Calculated properties

At the DFT-r2SCAN level, the (001) surface plane of CsGaNH2F3 in P212121 shows an IP of 6.17 eV.
In the lab, CuO (C2/c) shows a formation enthalpy of -155 kJ/mol (monoclinic, 298 K). At the r²SCAN+U+rVV10 level, monoclinic cupric oxide in C2/c shows a ΔE_f of -0.81 eV/atom.
At the DFT-r2SCAN level, AlMg2SrN3 in Pnnm shows an ε_elec from r2SCAN of 5.08.
According to the study of adsorption in the RPA (on RPBE's orbitals and structures), the (0001) surface of Ru3Pt2 in R3m (sites: 2) has an E(top) − E(best other site) for H in the RPA of -0.03 eV and a RPA energy of atop CO relative to its most stable non-atop site of -0.29 eV.
According to r²SCAN+rVV10, the (100) surface plane of PdSeS in P21 has an IP of 5.36 eV.
At the DFT-HSE06 level, ordered Ba0.5Sr1.5GaNbO6 in P42/mcm shows a calculated E_g^SOC of 4.81 eV.
At the HSE06+D3 level, W2RbO4F5 in P2/c shows a volume per atom of 14.7 Å³ per atom.
According to DFT-r2SCAN, Zr2GeO6 in C2/c has a bulk modulus B of 206 GPa.